Within r²SCAN, YNiIn(10-10) surface [P-62m] (Y termination above Ni) is found to have a perpendicular relaxation of the outermost yttrium atoms away from the slab's central plane of -0.24 Å.
Ga/Sc site exchange in CrB-type ScGa (charge: 0) was studied in r²SCAN, where its antisite pair formation energy (nearby sites) equals 4.28 eV.
ordered GaSb0.125As0.875(110) surface [F-43m] (Ga4As4 termination above Ga4SbAs3, from the bulk band edges) was studied in r²SCAN, where its ionization potential (IP) equals 4.96 eV.
YFeB [P4/nmm] was studied in r²SCAN+rVV10, where its heat of formation equals -0.32 eV/atom.